Computed values

ordered Ga₀.₅Al₀.₅P [P6₃mc], carriers: holes
functional: PBEsol, with the gap widened to HSE06's
electronic permittivity with the gap widened to HSE06's: 8.6
static permittivity with the gap widened to HSE06's: 10.8

PbNiO2 [C2/c]
functional: r2SCAN+U
shear modulus: 14 GPa
Young's modulus: 35 GPa

hexagonal close-packed aluminum(101̄1) slab
functional: r2SCAN meta-GGA
work function: 4.2 eV
observed: Al (Fm-3m): work function = 4.1 eV (gate electrode metal)

CuGaSi2As4 [I-4], temperature: 300
functional: r2SCAN meta-GGA
lattice thermal conductivity along c at 300 K by the Boltzmann equation in r2SCAN: 25.95 W/(m K)